Compound & Space group & Method & Remark & net magnetic moment μ [μB per atom] & lab value \\
\hline
rhombohedral Cu3Ni7 & #166 & DFT (PBEsol) & the magnetic order is undecided & 0.00 & Cu0.3Ni0.7 (alloy): saturation moment per atom = 0.17 μB (150 K, 23.4 nm thick film, at 4.5 kOe, polarized neutron reflectometry) \\
Sr23Ni24GaO72 & P1 & DFT (PBEsol) & the magnetic order is undecided & 0.01 & - \\
orthorhombic Ti3Pr2O8Br2 & #60 & r2SCAN meta-GGA & 4f moments left out & 0.00 & - \\
hexagonal SnTa16C8As7 & #187 & r2SCAN meta-GGA & - & 0.00 & - \\
orthorhombic Zr4YSr23O32 & #65 & r2SCAN meta-GGA & - & 0.00 & - \\
rhombohedral GaCo8Hf3 & #160 & r2SCAN meta-GGA & - & 0.77 & - \\
cubic ordered Cd0.875Zn0.125Te & #216 & r2SCAN+rVV10 & - & 0.00 & - \\
orthorhombic Sc4SrO6 & #63 & r2SCAN meta-GGA & - & 0.00 & - \\
hexagonal ordered Sc1.5Ga0.5N & #194 & r2SCANh & - & 0.00 & - \\
Ca3Ga2P4 & C2/c & r2SCAN meta-GGA & - & 0.00 & - \\
Rb4MgF6 & R-3c & r2SCAN+rVV10 & - & 0.00 & - \\
In6Se7 & P21/m & r2SCAN meta-GGA & - & 0.00 & - \\
orthorhombic Ga2AuTm & #63 & r2SCAN meta-GGA & 4f moments left out & 0.00 & - \\
tetragonal ZnCuAgSiTe4 & #82 & r2SCAN+rVV10 & - & 0.00 & - \\
triclinic MoSn8Al15O32 & #1 & r2SCAN meta-GGA & - & 0.05 & - \\
rhombohedral ordered Hg0.2Cd0.8Te & #160 & r2SCAN meta-GGA & - & 0.00 & - \\